DFT results

Crystal  Symmetry  System  Functional  Average DOS within approximately ±0.2 eV of the Fermi level [states/eV per atom]
WMoP2As2  Cm  +2% uniaxial strain along [001]  TPSS  0.187